Q: What does PBEsol give for Sn9Si3O16 in C222 (-1.5% biaxial strain in the (001) plane)?
A: The electron effective mass is 0.45 electron masses.

Q: What does r2SCAN+rVV10 give for trigonal Mo2S2SeTe in P3m1, trigonal (+1% biaxial strain in the (0001) plane) (remark: doubtful: the gap is so narrow that the bands may be inverted)?
A: The electron effective mass is 0.64 electron masses.

Task: estimate the r2SCAN+D3(BJ) result for orthorhombic Mo2SSe3 in Pmn21, orthorhombic (-2.4% biaxial strain in the (001) plane) (remark: doubtful).
Answer: electron effective mass 0.50 electron masses

Task: estimate the LDA result for orthorhombic Cd2HgF6 in Immm, orthorhombic (-1% biaxial strain in the (100) plane).
Answer: electron effective mass 0.35 electron masses